First-principles data

Q: What does r2SCAN+rVV10 with HSE06 band edges give for Fm-3m NaF(100) on P63/mmc WS2(0001)?
A: The VBO (NaF − WS2) is -3.29 eV and the CBO (NaF − WS2) is 4.04 eV.